Computed values

At the r2SCAN+rVV10 level, the reaction Hf-O + CH3OH → Hf-OCH3 + H-O of one molecule with one Hf-O bond in HfO2 in non-crystalline form (at one 2.4 Å bond picked for a low transition state, with the attacked Hf bonded to 6 O, and the leaving O to 4 Hf at angles of 88°, 122° and 132° to the bond, before the molecule comes) (remark: a learned potential made the glass) shows a partial charge of the attacked hafnium from Bader analysis of 2.65 e and a Bader charge of the leaving oxygen of -1.36 e.